Computed values

Q: What does DFT (r2SCAN) give for NdZn (space group Pm-3m)?
A: The L* value is 79, the a* is 0.00, the yellowness (b*) is 0.00 and the metric chroma C*ab is 0.00.

Q: What does DFT (r2SCAN) give for CaSn2SrZn2 (space group P-3m1)?
A: The L* value is 81, the a* is -2, the yellowness (b*) is 13 and the metric chroma C*ab is 13.

Q: What does DFT (r2SCAN) give for Pt3Sc4 (space group R-3)?
A: The L* value is 74, the a* is 6, the yellowness (b*) is 11 and the metric chroma C*ab is 13.

Task: estimate the r²SCAN+rVV10 result for AuBa2Bi3Pd4 (space group P-4m2).
Answer: L* value 73, a* 3, yellowness (b*) 11 and metric chroma C*ab 11

Task: estimate the DFT (r2SCAN) result for CuSe8Ta4 (space group P63/mmc).
Answer: L* value 63, a* 0.00, yellowness (b*) -5 and metric chroma C*ab 5

Task: estimate the DFT (r2SCAN) result for Ni6Si4Sr (space group P-6m2).
Answer: L* value 77, a* -3, yellowness (b*) 8 and metric chroma C*ab 9

Task: estimate the DFT (r2SCAN) result for AuBaInSn2 (space group I4mm).
Answer: L* value 79, a* 1, yellowness (b*) 1 and metric chroma C*ab 1

Task: estimate the DFT (r2SCAN) result for Ga5ScZn (space group P4/mmm).
Answer: L* value 88, a* 0.00, yellowness (b*) 3 and metric chroma C*ab 3

Task: estimate the DFT (r2SCAN) result for Au3Ca2In4Si2 (space group Cmmm).
Answer: L* value 79, a* 1, yellowness (b*) -3 and metric chroma C*ab 3

Task: estimate the DFT (r2SCAN) result for HfZr3Ge2 (space group Fmm2).
Answer: L* value 75, a* 1, yellowness (b*) 1 and metric chroma C*ab 2

Q: What does DFT (r2SCAN) give for Al6LaPt4 (space group P-6m2)?
A: The L* value is 78, the a* is 1, the yellowness (b*) is 7 and the metric chroma C*ab is 7.

Q: What does DFT (r2SCAN) give for In3Y2Zn2 (space group Cmcm)?
A: The L* value is 81, the a* is -3, the yellowness (b*) is 3 and the metric chroma C*ab is 4.

Q: What does DFT (r2SCAN) give for Ge3Ir2Ti3 (space group P-62m)?
A: The L* value is 79, the a* is -2, the yellowness (b*) is 1 and the metric chroma C*ab is 2.

Q: What does r²SCAN+rVV10 give for ScTe (space group P-6m2)?
A: The L* value is 66, the a* is -2, the yellowness (b*) is -1 and the metric chroma C*ab is 2.

Q: What does DFT (r2SCAN) give for CdCu2MnS4 (space group I-42m)?
A: The L* value is 43, the a* is -4, the yellowness (b*) is -21 and the metric chroma C*ab is 22.

Task: estimate the DFT (r2SCAN) result for AgSn4Sr2Zn3 (space group P-4m2).
Answer: L* value 77, a* -1, yellowness (b*) -4 and metric chroma C*ab 5

Task: estimate the DFT (r2SCAN) result for Ir5MgTa4 (space group P4/mmm).
Answer: L* value 77, a* -2, yellowness (b*) -3 and metric chroma C*ab 4

Task: estimate the DFT (r2SCAN) result for Al8EuMn4 (space group I4/mmm).
Answer: L* value 75, a* 3, yellowness (b*) -1 and metric chroma C*ab 3

Q: What does DFT (r2SCAN) give for AuScSi (space group P-6m2)?
A: The L* value is 77, the a* is 1, the yellowness (b*) is 0.00 and the metric chroma C*ab is 1.

Q: What does DFT (r2SCAN) give for Ag2In3IrY3 (space group P-62m)?
A: The L* value is 78, the a* is -4, the yellowness (b*) is 8 and the metric chroma C*ab is 9.

Q: What does r²SCAN+rVV10 give for As2CuSe (space group P3m1)?
A: The L* value is 68, the a* is -2, the yellowness (b*) is 2 and the metric chroma C*ab is 3.

Q: What does DFT (r2SCAN) give for LaAg2Si2 (space group P4/nmm)?
A: The L* value is 78, the a* is -1, the yellowness (b*) is 2 and the metric chroma C*ab is 2.

Task: estimate the DFT (r2SCAN) result for Ag9LaZn3 (space group C2/m).
Answer: L* value 88, a* 0.00, yellowness (b*) 7 and metric chroma C*ab 7

Q: What does DFT (r2SCAN) give for AlGa4Mg3 (space group Pmma)?
A: The L* value is 93, the a* is 2, the yellowness (b*) is 0.00 and the metric chroma C*ab is 2.

Task: estimate the DFT (r2SCAN) result for Mg4RhCu (space group P4/mmm).
Answer: L* value 83, a* -1, yellowness (b*) -1 and metric chroma C*ab 1

Task: estimate the DFT (r2SCAN) result for Ag2Cu3Sr (space group P6/mmm).
Answer: L* value 83, a* 7, yellowness (b*) 6 and metric chroma C*ab 9

Q: What does DFT (r2SCAN) give for Ca2Pd5ScZn2 (space group P4/mbm)?
A: The L* value is 79, the a* is -3, the yellowness (b*) is 6 and the metric chroma C*ab is 6.

Q: What does DFT (r2SCAN) give for YSc2As3 (space group P-3m1)?
A: The L* value is 70, the a* is 0.00, the yellowness (b*) is 1 and the metric chroma C*ab is 1.

Q: What does DFT (r2SCAN) give for AuCu2Ge4 (space group C2/m)?
A: The L* value is 89, the a* is -1, the yellowness (b*) is 0.00 and the metric chroma C*ab is 1.

Task: estimate the r²SCAN+rVV10 result for BaCl4La (space group C2/c).
Answer: L* value 48, a* 4, yellowness (b*) 9 and metric chroma C*ab 10

Task: estimate the DFT (r2SCAN) result for AgBa2Pt4Sb3 (space group P-4m2).
Answer: L* value 76, a* -4, yellowness (b*) 9 and metric chroma C*ab 10

Task: estimate the r²SCAN+U result for Ca2Fe2O7 (space group Fd-3m).
Answer: L* value 69, a* 4, yellowness (b*) -2 and metric chroma C*ab 5